Computed values

Calculations on a single W adatom on Ru(0001) under 1.5% of biaxial compression with transition-state theory on PBEsol with r2SCAN+rVV10's prefactor (remark: not checked against measurements) yield a rate per path of hopping in the easiest direction (25 °C) of 40 s⁻¹, a rate per path of hopping in the easiest direction (100 °C) of 5900 s⁻¹, a rate per path of hopping in the easiest direction (250 °C) of 1.7e+06 s⁻¹ and a rate per path of hopping in the easiest direction (400 °C) of 4.1e+07 s⁻¹.
With transition-state theory on RPBE with r2SCAN+rVV10's prefactor, we obtain for an individual Au atom on the (100) surface of Cu (remark: the same calculation in r2SCAN+rVV10 missed its lab check on barriers) a rate per path of hopping in the easiest direction (25 °C) of 27000 s⁻¹, a rate per path of hopping in the easiest direction (100 °C) of 1e+06 s⁻¹, a rate per path of hopping in the easiest direction (250 °C) of 6.6e+07 s⁻¹ and a rate per path of hopping in the easiest direction (400 °C) of 6.6e+08 s⁻¹.
With transition-state theory on r2SCAN+rVV10, we obtain for an isolated Cu adatom on 2 ML of pseudomorphic Ta on W(110) (remark: not checked against measurements; the added element's arrangement is assumed) a rate per path of hopping in the easiest direction (25 °C) of 9.3e+06 s⁻¹, a rate per path of hopping in the easiest direction (100 °C) of 1e+08 s⁻¹, a rate per path of hopping in the easiest direction (250 °C) of 1.5e+09 s⁻¹ and a rate per path of hopping in the easiest direction (400 °C) of 6.8e+09 s⁻¹.
Calculations on a single Ru adatom on Co(0001) under 1.5% of biaxial compression with transition-state theory on RPBE (remark: not checked against measurements; only a scale, as the barrier is under 3 kT) yield a rate per path of hopping in the easiest direction (250 °C) of 1.7e+11 s⁻¹ and a rate per path of hopping in the easiest direction (400 °C) of 2.9e+11 s⁻¹.